| Compound | Space group | Case | Method | Remark | Result | measured |
|---|---|---|---|---|---|---|
| ZrSeS2 | Pm | - | HSE06@PBE | - | computed smallest direct gap 1.862 eV | - |
| ordered AlP0.8As0.2 | R3m | neutral phosphorus monovacancy (VP) (site 1 of 4), cell size N_atoms = 30 | LDA | - | mean outward shift of the defect site's first shell of neighbours -0.194 Å; largest shift of a host atom 0.369 Å | - |
| vacancy-ordered double perovskite Rb2WCl6 | Fm-3m | (111) surface, 5.7 Å film | r2SCAN+rVV10 | - | density of states within about 0.2 eV of the Fermi level 1.321 states/eV per atom | - |
| Al5P2As3 | I-4m2 | (100) surface, 5.9 Å film | r2SCAN | - | mean distance to the nearest neighbour 2.388 Å; distance between the film's outermost nuclei 4.440 Å; shortest distance between two atoms 2.331 Å | - |
| chalcopyrite MgSnAs2 | - | (110) facet, 4.3 Å thick | PBEsol+D3(BJ) | - | ionization energy 5.41 eV | - |
| silica (SiO2) | C2 | neutral oxygen self-interstitial (O(i)), in the oxygen-rich limit, using a cell of 24 atoms | PBEsol | - | formation energy 1.48 eV | - |
| Au | Fm-3m | (111) surface, 16.8 Å film | PBE | - | work function 5.10 eV | work function = 5.26 eV (fcc, single crystal, (111) face) |
| Ga2AlAsSb2 | Imm2 | Si substituting for Al, 1 in 5 | PET-OMat-S (machine-learned potential) | - | substitution energy 1.20 eV | - |
| ordered Hf0.5Zr0.5S2 | C2/m | two-dimensional structure, 3 layers thick | PBE+D3(BJ) | - | electron affinity 5.34 eV | - |
| ordered Sn0.125Ge0.125Si0.75 | P-42m | bismuth replacing tin (BiSn), 1 of 4 replaced | PBEsol | - | substitution energy 0.98 eV | - |
| Nb2SC MAX phase | P63/mmc | neutral carbon monovacancy (VC), 32-atom supercell, referenced to the pure elements | PW91 | doubtful: it includes the strain energy of another functional's geometry | formation energy 0.95 eV | - |
| B1 lithium chloride | - | (001) facet, 7.7 Å thick | PBEsol | - | surface energy 0.18 J/m² | - |
| Mg17La2 | P63/mmc | neutral La vacancy (18-fold site), 38-atom cell, La-rich | LAK | doubtful: it includes the strain energy of another functional's geometry | formation energy 2.99 eV | - |
| c-indium oxide | - | - | SevenNet-0 (machine-learned potential) | - | formation energy -1.63 eV per atom | formation enthalpy = -926 kJ/mol (C-M2O3 type, 298 K) |
| ordered LiFeP0.5Sb0.25As0.25 | I4mm | - | PET-OMat-S (machine-learned potential) | - | shear modulus (Hill average) 32.71 GPa; Young's modulus (Hill average) 82.85 GPa; highest zone-centre vibration of the computed cell 454.1 cm⁻¹; energy of mixing from Li2Fe2PAs and Li2Fe2PSb in the P4mm structure 6.764 meV/atom | - |
| Al2NP | R3m | - | PBEsol | - | volume 14.9 Å³ per atom | - |